Q: What does transition-state theory on r2SCAN-D4//PBE0-D3(BJ) give for the gas-phase reaction InH2(CF3) → InH + CHF3 (remark: not checked against measurements)?
A: The common logarithm of the unimolecular rate coefficient in the high-pressure limit (s⁻¹), 400 °C is -1.4.